According to r²SCAN, an O atom (bonded to 1 In and 2 Ga; 3.58 Å from the defect) at interstitial H (charge +1; as a hydroxyl; nearest metals Zn at 2.4 Å, Ga at 2.5 Å, Ga at 2.6 Å, In at 2.8 Å and In at 3.0 Å) in low-density a-InGaZnO4 model with ρ = 4.75 g·cm⁻³ (remark: such values missed their lab check; a learned potential made the glass; includes a lasting rearrangement of the glass) has a C_Q (e²qQ/h) of ¹⁷O of -5.86 MHz and an asymmetry parameter η of the electric field gradient tensor of 0.89.